{"compound": "clean Cu(111) surface versus an a-SiO2 surface with 4.1 OH groups per nm²", "system": "initial uptake of HfCl4 with no inhibitor, gas-phase precursor at a pressure of 10 Pa", "method": "transition-state theory on r²SCAN+rVV10 (no better than guessing on published processes)", "remark": "this method missed its lab check on sticking probabilities; first steps on ideal surfaces, not a film's selectivity; one patch of a glass that a learned potential made; the limits are for a further step that takes 1 s or no time; the slab has a lower form; this approach missed its lab check on selectivity", "lower estimate of log10 of the relative uptake rate, Cu(111) vs. SiO2, at T = 150 °C": -3.0, "lower estimate of log10 of the relative uptake rate, Cu(111) vs. SiO2, at T = 250 °C": -5.5, "lower estimate of log10 of the relative uptake rate, Cu(111) vs. SiO2, at T = 350 °C": -7.1, "upper estimate of log10 of the uptake rate on Cu(111) relative to SiO2 at 150 °C": 0.0, "upper estimate of log10 of the uptake rate on Cu(111) relative to SiO2 at 250 °C": 0.0, "upper estimate of log10 of the uptake rate on Cu(111) relative to SiO2 at 350 °C": 0.0}